First-principles data

Q: What does r2SCAN give for Rb3TaSe3Te (Cmc21)?
A: The formation energy is -1.25 eV per atom.

Task: estimate the TM result for GaAl2B2N5 (Imm2, #44) (remark: doubtful: it includes the strain energy of another functional's geometry).
Answer: formation energy -0.94 eV per atom

Task: estimate the r2SCAN result for ordered Ru5Si0.5Ge0.5 (C2/m, #12).
Answer: formation energy 0.05 eV per atom

Task: estimate the r2SCAN result for Rh4Ni (I4/m, #87).
Answer: formation energy 0.04 eV per atom

Task: estimate the PET-OMat-S (machine-learned potential) result for InGa2Y3N6 (Amm2, #38).
Answer: formation energy -0.78 eV per atom

Task: estimate the PBEsol result for ordered ZnSe0.5Te0.5 (I-42d, #122).
Answer: formation energy -0.52 eV per atom

Q: What does r2SCAN give for La3Al2Sn2 (Immm)?
A: The formation energy is -0.75 eV per atom.

Task: estimate the SevenNet-0 (machine-learned potential) result for Na2AgPO4 (I-42m, #121).
Answer: formation energy -1.85 eV per atom

Task: estimate the r2SCAN result for Cs2La2SSe3 (P3m1, #156).
Answer: formation energy -2.12 eV per atom

Q: What does HSE06 give for PdNi4 (I4/mmm, #139) (remark: doubtful: it includes the strain energy of another functional's geometry)?
A: The formation energy is -0.07 eV per atom.

Task: estimate the PET-MAD-S 1.6 (machine-learned potential) result for CaScTaIr2 (I-4m2, #119).
Answer: formation energy -0.66 eV per atom

Task: estimate the RPA@r²SCAN result for C40 VGe2 (P6422).
Answer: formation energy -0.18 eV per atom

Task: estimate the MACE-MPA-0 (machine-learned potential) result for barium metatantalate (C2/m, #12).
Answer: formation energy -3.15 eV per atom

Task: estimate the r2SCAN result for Zr2Ti3Ni2 (C2/m).
Answer: formation energy -0.22 eV per atom

Q: What does r2SCAN give for La6Al7 (R-3m)?
A: The formation energy is -0.42 eV per atom.

Q: What does r2SCAN give for SrLaAgSTe2 (Cmcm)?
A: The formation energy is -1.63 eV per atom.